DFT results

## 1T-TaS2 (P-3m1), +2.4% biaxial strain in the (0001) plane
LDA results
density of states within about 0.2 eV of the Fermi level: 0.550 states/eV per atom
mean Fermi velocity: 4.961 10⁵ m/s
energy relative to the unstrained cell: 13.02 meV/atom
mean in-plane stress, positive in tension: 4.713 GPa

## NiCuIn₄ (P4/mmm), on the lattice of NiAuIn4
HSE06 results
remark: without LO-TO splitting
highest zone-center phonon frequency: 165 cm⁻¹

## CaAg₅Si (P4/mmm)
PBEsol+SOC results
calculated band gap: 0.00 eV

## Ti6LiAs2 (P-62m)
PBEsol results
lowest optical phonon at the zone centre (negative if imaginary): 139.6 cm⁻¹